{"formula": "Sr3P2O", "sg": "P4/mbm", "xc": "HSE06", "computed band gap [eV]": 1.10}
{"formula": "SmRbS2", "sg": "R-3m", "xc": "HSE06", "remark": "4f levels left out", "computed least direct gap [eV]": 3.76, "computed band gap with spin-orbit coupling [eV]": 3.12}